DFT results

α-cristobalite SiO2 (101) with silanol number αOH = 4.9 nm⁻² (single silanols), O atom (in C13H17HfO4; bonded to C and O; one of 2 alike) of the adsorbed product of the step O-Hf(MeCp)2(OMe)* + O3 → O-Hf(MeCp)(OMe)(MeCpO3)* (earlier: Hf(MeCp)2Me(OMe) binds at O-H and loses Me as CH4), coverage 0.61 × 10¹⁴ cm⁻²
functional: r2SCAN ΔSCF on r2SCAN+rVV10 geometries
remark: its lab check passed, but had no case like this; the product may have lower forms; less sure, as electrons probably drifted into a level that the hole pulls down
O 1s binding energy (referenced to the vacuum level of the adsorbate-free surface, calibrated to one measured line): 538.97 eV
O 1s binding energy shift relative to the substrate peak: 0.99 eV
relaxation contribution to the O 1s chemical shift with respect to the substrate peak: -0.71 eV

HfO2(-111) (monoclinic, hydroxylated, 2.3 terminal OH nm⁻² + 2.3 bridging OH nm⁻²), surface O atom (bonded to 3 Hf, and to Mo of the adsorbate; 1.1 Å below the adsorbate-free surface's top heavy atom) beside the adsorbed product of the step O-H* + MoOCl4 → O-MoOCl3* + HCl, coverage 0.76 × 10¹⁴ cm⁻²
functional: PBEsol ΔSCF on r2SCAN+rVV10 geometries
remark: its lab check passed, but had no case like this; the product may have lower forms
O 1s binding energy (referenced to the vacuum level of the adsorbate-free surface, calibrated to one measured line): 535.34 eV
O 1s binding energy shift relative to the substrate peak: 0.00 eV

hydroxyl-covered (0001) face of alpha-Al2O3 bearing 15.3 bridged OH groups per square nanometre, surface O atom (bonded to 2 Al, and to Si of the adsorbate; accepting an H bond from O; 0.2 Å above the adsorbate-free surface's top heavy atom) beside the adsorbed product of the step O-H* + SiHCl3 → O-SiHCl2* + HCl, coverage 0.73 × 10¹⁴ cm⁻²
functional: PBEsol ΔSCF on r2SCAN+rVV10 geometries
remark: its lab check passed, but had no case like this; the product may have lower forms
O 1s binding energy (referenced to the vacuum level of the adsorbate-free surface, calibrated to one measured line): 535.46 eV
O 1s binding energy shift relative to the substrate peak: 1.11 eV